DFT results

Compound  Case  Theory  Remark  NQCC C_Q for Ga-71 [MHz]
a-InGaZnO4 (low density, 5.24 g/cc)  Ga atom (bonded to 4 O; 3.29 Å from the defect) at an O vacancy (charge 0; the missing O was bonded to 1 In and 2 Zn; nearest metals In at 1.7 Å, Zn at 1.7 Å, Zn at 2.9 Å, Ga at 3.1 Å and Ga at 3.3 Å)  HSE06 on r2SCAN geometries  such values missed their lab check; a learned potential made the glass  -9.9